Calculated properties

Q: What does r²SCAN give for Ni$_{12}$AlB$_{5}$ in #71?
A: The permittivity at 633 nm (ε1) is -5.5 and the permittivity at 633 nm (ε2) is 21.

Q: What does r²SCAN give for Ni$_{3}$Au$_{2}$Al$_{2}$ in #166?
A: The permittivity at 633 nm (ε1) is -7.1 and the permittivity at 633 nm (ε2) is 13.

Q: What does r²SCAN give for FeRhCu in #129?
A: The permittivity at 633 nm (ε1) is -9.6 and the permittivity at 633 nm (ε2) is 29.

Task: estimate the r²SCAN result for BaSr$_{2}$CaZn in #123.
Answer: permittivity at 633 nm (ε1) -5.0 and permittivity at 633 nm (ε2) 6.4

Q: What does r²SCAN give for MnCo$_{2}$NiGa$_{4}$ in #166?
A: The permittivity at 633 nm (ε1) is 0.11 and the permittivity at 633 nm (ε2) is 14.

Q: What does r²SCAN give for BiP5 in P21/m?
A: The permittivity at 633 nm (ε1) is 19 and the permittivity at 633 nm (ε2) is 21.

Q: What does r²SCAN give for LaPd$_{4}$Si$_{2}$ in #136?
A: The permittivity at 633 nm (ε1) is -3.7 and the permittivity at 633 nm (ε2) is 16.

Task: estimate the r²SCAN result for Y3Sc4Pd4 in Immm.
Answer: permittivity at 633 nm (ε1) -2.6 and permittivity at 633 nm (ε2) 15